Simulation summary

## unbroken Si-O bond near the HfO₂/SiO₂/Si₀.₇₅Ge₀.₂₅(001) interface (Si₀.₇₅Ge₀.₂₅ strained to Si), 0.5 Å into the amorphous SiO2 from interface 1, the upper (001) face of Si0.75Ge0.25 against SiO2, total charge 0, reaction: Si-O + NH3 → Si-NH2 + H-O
HSE06 results
remark: one path at one site in one model; the molecule starts bonded to another atom; may include a change elsewhere in the stack; not checked against measurements
energy of the initial state relative to the neutral site alone and NH3 in the gas: -1.70 eV

## regular Al–O bond near the Al₂O₃/As-terminated In₀.₅Ga₀.₅As(001) interface, 1.0 Å into the amorphous Al2O3 from interface 1, the upper As-terminated (001) face of In0.5Ga0.5As against Al2O3, total charge 0, reaction: Al-O + NH3 → Al-NH2 + H-O
r²SCAN results
remark: one path at one site in one model; the bonds that change differ from those named; an end point may not be fully relaxed; not checked against measurements
energy of the initial state relative to the neutral site alone and NH3 in the gas: -0.55 eV
energy of the transition state relative to the neutral site alone and NH3 in the gas: 2.29 eV

## O vacancy near the interface between monoclinic HfO₂(001) and amorphous SiO₂, HfO₂ on top, 6.0 Å into the amorphous SiO2 from interface 1, total charge 0, reaction: Si-Si + NH3 → Si-NH2 + H-Si
HISS results
remark: one path at one site in one model; not checked against measurements
energy of the initial state relative to the neutral site alone and NH3 in the gas: 0.18 eV
energy of the transition state relative to the neutral site alone and NH3 in the gas: 2.30 eV
energy of the final state relative to the neutral site alone and NH3 in the gas: -0.15 eV

## regular Si-N bond near the interface of nitrided SiO₂ on Si(001), 1.5 Å into the amorphous SiO2 from interface 1, total charge 0, reaction: Si-N + NH3 → Si-NH2 + H-N
HISS results
remark: one path at one site in one model; not checked against measurements
energy of the initial state relative to the neutral site alone and NH3 in the gas: 1.55 eV
energy of the transition state relative to the neutral site alone and NH3 in the gas: 2.37 eV
energy of the final state relative to the neutral site alone and NH3 in the gas: 2.02 eV

## regular network Si-O bond near the interface of a-SiO₂ with an a-La₂O₃ overlayer, 2.7 Å into the amorphous SiO2 from interface 1, total charge 0, reaction: Si-O + NH3 → Si-NH2 + H-O
r2SCAN+rVV10 results
remark: one path at one site in one model; not checked against measurements
energy of the initial state relative to the neutral site alone and NH3 in the gas: -0.74 eV
energy of the transition state relative to the neutral site alone and NH3 in the gas: 1.93 eV
energy of the final state relative to the neutral site alone and NH3 in the gas: -0.64 eV